Calculated properties

compound  symmetry  case  functional  remark  result  lab value
ordered Ge0.5Si0.5O2  Pc  V_O^× (site 1 of 4), 24-atom cell, from the pure elements  PBE+D3  doubtful: it includes the strain energy of another functional's geometry  formation energy 3.64 eV  -
AsBi3Ni4P4  P1  -  AM05  doubtful: it includes the strain energy of another functional's geometry  energy of mixing from NiAsP and NiBiP in the Pca21 structure 33.47 meV/atom  -
titanium niobium nitride (Ti2NbN3)  I4/mmm  (001) surface, 19.4 Å film  revPBE  -  work function 3.03 eV  -
Li3Ti2Ni2O8  C2/m  Cu substituting for Ni (site 1 of 2), 1 in 4  BLYP  -  net spin moment of the cell 4.944 μB; largest spin moment on one atom 1.500 μB  -
gallium nitride (GaN)  -  (10-10) surface, 11.2 Å film  DFT (LDA)  -  ionization energy 6.04 eV  GaN (P63mc): ionisation energy 7.5 eV (p-type; sum of electron affinity and band gap)
titanium niobium aluminum carbide (TiNbAlC)  P-3m1  (10-10) surface, 13.3 Å film  DFT-PBEsol  -  work function 3.87 eV  -
lithium niobium oxide (LiNbO2)  P63/mmc  Cl_O, 1 in 16  DFT-PBEsol  doubtful: the moment doesn't fit the electron count, so bands are partly filled on this k-mesh  net spin moment of the cell 0.747 μB; largest spin moment on one atom 0.091 μB  -
ordered Ga0.5Al0.5Sb  P-4m2  -  HSE06@PBE  -  calculated band gap 1.04 eV  -